Simulation summary

We ran r2SCAN+rVV10 on dicarbonyl(methylcyclopentadienyl)(nitrosyl)molybdenum adsorbed on a full inhibitor layer of bis(dimethylamino)dimethylsilane (bound by SiMe2(NMe2)2 → SiC6H17N2* + ½ H2; 2.0 per nm²), less one molecule per cell, on pristine Mo(110) (1.54 nm² cell) (remark: not checked against measurements; the adsorbed molecule has taken so much charge that it has all but reacted) and found that its energy of molecular adsorption, with negative values meaning bound is -6.69 eV. We ran optB88-vdW//r2SCAN+rVV10 on trimethylamine adsorbed on pristine Cu(111) (0.88 nm² cell) (remark: not checked against measurements) and found that its energy of molecular adsorption, with negative values meaning bound is -0.89 eV. When hydridodimethylaluminium adsorbed on amorphous SiO₂ with a methylated surface, used as a model of SiOCH, having 2.8 Si-CH₃ and 1.4 OH per square nanometer (1.45 nm² cell) is calculated with ωB97M-V//r2SCAN+rVV10 (remark: not checked against measurements; one patch of a glass that a learned potential made; the slab may have a lower form), the energy of molecular adsorption, with negative values meaning bound is -1.11 eV. When tricarbonyl(cycloheptatriene)molybdenum adsorbed on pristine Ru(0001) (1.01 nm² cell) is calculated with RPBE//r2SCAN+rVV10 (remark: not checked against measurements; the adsorbed molecule has a nearly broken bond), the energy of molecular adsorption, with negative values meaning bound is -1.31 eV. We ran HSE06-D3(BJ)//r2SCAN+rVV10 on trimethoxy(propyl)silane adsorbed on amorphous TiO2 with 4.1 OH per nm² (1.46 nm² cell) (remark: not checked against measurements; one patch of a glass that a learned potential made) and found that its energy of molecular adsorption, with negative values meaning bound is -1.49 eV. When dicarbonyl(methylcyclopentadienyl)(nitrosyl)molybdenum adsorbed on a full inhibitor layer of acetylacetone (enol) (bound by Hacac → C5H7O2* + ½ H2; 3.4 per nm²), less one molecule per cell, on bare (100) face of TiN (1.78 nm² cell) is calculated with r2SCAN+rVV10 (remark: not checked against measurements; it binds more strongly between the inhibitors), the energy of molecular adsorption, with negative values meaning bound is -0.59 eV. When MoOF4 adsorbed on a full inhibitor layer of acetic acid (bound by AcOH + OH* → C2H3O2* + H2O; 5.4 per nm²), less one molecule per cell, on a-Al₂O₃ slab with 7.2 surface OH per nm² (1.11 nm² cell) is calculated with rev-vdW-DF2//r2SCAN+rVV10 (remark: not checked against measurements; a better pose may have been missed; includes a rearrangement of the surface; one patch of a glass that a learned potential made; the reference layer relaxed to a lower form; the slab has a lower form), the energy of molecular adsorption, with negative values meaning bound is -0.86 eV. We ran rev-vdW-DF2//r2SCAN+rVV10 on H2 adsorbed on Co(0001) slab carrying a complete H adlayer in the fcc hollows (0.84 nm² cell) (remark: not checked against measurements) and found that its energy of molecular adsorption, with negative values meaning bound is -0.05 eV. When H2O adsorbed on a full inhibitor layer of 3-hexyne (bound by hexyne → C6H9* + ½ H2; 3.4 per nm²) on bare W(110) (1.48 nm² cell) is calculated with r2SCAN+rVV10 (remark: this method missed its lab check on layers' densities and losses), the energy of molecular adsorption, with negative values meaning bound is -0.44 eV. We ran rev-vdW-DF2//r2SCAN+rVV10 on bis(cyclopentadienyl)ruthenium adsorbed on a full inhibitor layer of acetic acid (bound by AcOH + NH2* → C2H3O2* + NH3; 4.3 per nm²) on NH₂/NH-terminated amorphous Si₃N₄ (4.3 NH₂/nm², 4.3 NH/nm²) (1.16 nm² cell) (remark: not checked against measurements; one patch of a glass that a learned potential made; the slab has a lower form) and found that its energy of molecular adsorption, with negative values meaning bound is -0.67 eV. We ran rev-vdW-DF2//r2SCAN+rVV10 on HfCl4 adsorbed on a full inhibitor layer of aniline (bound by aniline + OH* → C6H6N* + H2O; 2.7 per nm²) on a-MoO₃ with 4.1 OH/nm² (Mo native oxide model) (1.46 nm² cell) (remark: not checked against measurements; one patch of a glass that a learned potential made) and found that its energy of molecular adsorption, with negative values meaning bound is -1.03 eV. When diethyl disulfide adsorbed on a-HfO₂ slab with 6.7 surface OH per nm² (1.19 nm² cell) is calculated with ωB97M-V//r2SCAN+rVV10 (remark: not checked against measurements; one patch of a glass that a learned potential made), the energy of molecular adsorption, with negative values meaning bound is -1.33 eV. When MoF6 adsorbed on bare cubic TaN(100), distorted (1.54 nm² cell) is calculated with RPBE//r2SCAN+rVV10 (remark: not checked against measurements; a structure isn't fully relaxed; its electronic state is in doubt; the ideal slab's distortion is peculiar to this cell), the energy of molecular adsorption, with negative values meaning bound is -3.20 eV. We ran rev-vdW-DF2//r2SCAN+rVV10 on HfCl4 adsorbed on a full inhibitor layer of bis(dimethylamino)dimethylsilane (bound by SiMe2(NMe2)2 + 2 H* → SiC4H13N* + C2H7N; 2.0 per nm²), less one molecule per cell, on native oxide of tungsten, modeled as amorphous WO₃ with 4.1 OH per nm² (1.46 nm² cell) (remark: not checked against measurements; one patch of a glass that a learned potential made) and found that its energy of molecular adsorption, with negative values meaning bound is -1.73 eV. We ran r2SCAN+rVV10 on tetrakis(dimethylamido)hafnium adsorbed on a full inhibitor layer of acetylacetone (enol) (bound by Hacac + OH* → C5H7O2* + H2O; 3.1 per nm²) on amorphous Ta2O5 with 4.7 OH per nm² (1.27 nm² cell) (remark: not checked against measurements; one patch of a glass that a learned potential made; the slab has a lower form) and found that its energy of molecular adsorption, with negative values meaning bound is -0.85 eV.